We ran r2SCAN meta-GGA on nitrogen on the oxygen site (site 1 of 2) in SrBiO₃ in #146 (N doping level: 4.17%) and found that its unit cell dimension a is 5.998 Å, its c-axis length is 15.93 Å, its mean nearest-neighbor distance dNN of the dopant site is 2.150 Å and its volumetric strain based on volume per atom is 0.068 %.
When MgZr₆Al in #123 is calculated with AM05, the density of states N(E) averaged over approximately EF ± 0.4 eV is 0.970 states/eV per atom.
We ran vdW-DF3-opt1 on La4Y2C3Se3 in C2/m and found that its formation enthalpy is -1.12 eV/atom.
We ran r²SCAN-L on a neutral chromium interstitial in AuInCr₄S₈ in #216 (28-atom supercell) (remark: doubtful: the moment doesn't fit the electron count, so bands are partly filled on this k-mesh) and found that its total magnetic moment per cell is 28.66 μB and its largest on-site spin moment is 3.681 μB.
When ZnY₂GeN₄ in #42 is calculated with TPSSh, the median photon energy hν for optical transitions is 6.371 eV.
When Ba₂CuAsO in #11 is calculated with HSE06 hybrid DFT, the formation enthalpy is -1.51 eV/atom.
We ran HSE06 hybrid DFT on Pd₆Zn₂B(1 1 1) in #225 (slab thickness = 18.3 Å) (remark: doubtful: it includes the strain energy of another functional's geometry) and found that its γ_surf is 1.23 J m-2.
We ran HSE06 hybrid DFT on the (100) surface of Ag4Al5 in I4/mmm (8.6 Å film) and found that its calculated band gap is 0.00 eV.
We ran GGA-PBEsol on a neutral palladium-on-hafnium antisite defect in HfFe₄Pd in #216 (24-atom host supercell, chemical potentials taken from the elemental phases) and found that its defect formation enthalpy ΔHf is 1.68 eV.
We ran r²SCAN+rVV10 on a neutral La vacancy (site 3 of 3) in La5Y3Sb8 in R-3m (32-atom cell, from the pure elements) (remark: doubtful: it includes the strain energy of another functional's geometry) and found that its defect formation enthalpy ΔHf is 6.23 eV.
We ran HSE06 hybrid DFT on the (11-20) surface of KBrF6 in R-3m (11.5 Å film) and found that its conduction band minimum below the vacuum level is 3.82 eV.
We ran GGA-PBEsol on Sr2OPo in P4/nmm and found that its bulk modulus B0 is 44 GPa.